{"compound": "GdTaO4 (gadolinium orthotantalate)", "space_group": "P2/c", "method": "GGA-PBEsol", "Gd–neighbour distance averaged over the 8 closest atoms [angstrom]": 2.388}